Calculated properties

Sr₂Y₃N₃H₄ [I4/mmm, No. 139] / r²SCAN / smallest energy separation to the next band among states near the valence band maximum 0.00 eV / minimum eigenvalue of the hole effective-mass tensor 0.36 m₀ / depth of the highest opposite-spin valence state below the valence band maximum 0.00 eV / vertical energy spacing from the valence band edge to the next band below 0.00 eV